Calculated properties

| Crystal | Symmetry | Method | Result |
|---|---|---|---|
| Y2GeSe4 | Fd-3m | r2SCAN+rVV10 | bulk elastic modulus 52 GPa |
| C$_{11}$H$_{14}$BrNO$_{2}$ | No. 2 | r2SCAN+rVV10 | first-neighbor distance r(H–O) 0.98 Å; first-neighbor distance r(H–N) 1.01 Å; first-neighbor distance r(C–H) 1.08 Å; first-neighbor distance r(C–O) 1.24 Å; first-neighbor distance r(C–N) 1.34 Å; shortest C–C distance 1.38 Å |